First-principles data

crystal	space group	theory	result
Cu1 Fe4 Zn5	#123	r2SCAN meta-GGA	avg. Bader charge (Fe) 0.10 e; avg. Bader charge (Cu) -0.13 e; avg. Bader charge (Zn) -0.05 e
Al2 La6 S14 Si1	#143	r2SCAN meta-GGA	avg. Bader charge (La) 1.96 e; avg. Bader charge (Al) 2.34 e; avg. Bader charge (Si) 2.72 e; avg. Bader charge (S) -1.37 e
Ga2 Ir3 Ta1	#123	r2SCAN meta-GGA	avg. Bader charge (Ta) 1.38 e; avg. Bader charge (Ir) -1.04 e; avg. Bader charge (Ga) 0.87 e
Ga1 La6 Si2	#71	r2SCAN meta-GGA	avg. Bader charge (La) 0.84 e; avg. Bader charge (Ga) -1.91 e; avg. Bader charge (Si) -1.56 e
Y1 Zn10 Zr1	#47	r2SCAN meta-GGA	avg. Bader charge (Y) 1.65 e; avg. Bader charge (Zr) 1.43 e; avg. Bader charge (Zn) -0.31 e
TlNbOCl4	C2	r²SCAN+rVV10	avg. Bader charge (Tl) 0.79 e; avg. Bader charge (Nb) 2.59 e; avg. Bader charge (O) -1.04 e; avg. Bader charge (Cl) -0.58 e
Nb3 Ru1	#63	r2SCAN meta-GGA	avg. Bader charge (Nb) 0.46 e; avg. Bader charge (Ru) -1.39 e
O7 Ra1 U2	#141	r2SCAN meta-GGA	avg. Bader charge (Ra) 1.75 e; avg. Bader charge (U) 2.97 e; avg. Bader charge (O) -1.10 e
At1 K1 Mg1 Ni1 O6	#149	r²SCAN+U	avg. Bader charge (K) 0.90 e; avg. Bader charge (Mg) 1.75 e; avg. Bader charge (Ni) 1.34 e; avg. Bader charge (At) 3.24 e; avg. Bader charge (O) -1.20 e
La2 P7 Pd12	#147	r2SCAN meta-GGA	avg. Bader charge (La) 1.62 e; avg. Bader charge (Pd) -0.10 e; avg. Bader charge (P) -0.29 e
Al1 S3 Y1	#62	r2SCAN meta-GGA	avg. Bader charge (Y) 2.05 e; avg. Bader charge (Al) 2.37 e; avg. Bader charge (S) -1.47 e
Bi1 H3 Pu3	#223	r2SCAN meta-GGA	avg. Bader charge (Pu) 1.12 e; avg. Bader charge (Bi) -1.42 e; avg. Bader charge (H) -0.65 e